## Ce4 N5 Y1 [I4/mmm]
r²SCAN results
nearest-neighbour Y–N distance: 2.44 Å
nearest-neighbour Ce–N distance: 2.47 Å